crystal	space group	case	functional	remark	surface energy σ [J/m²]
SnNiAs2(11-20) surface	R3m	thickness t = 8.0 Å	DFT-LDA	doubtful: it includes the strain energy of another functional's geometry	0.41
pyrite CuS2(001) surface	-	thickness t = 8.6 Å	PET-OMat-S (machine-learned potential)	-	0.15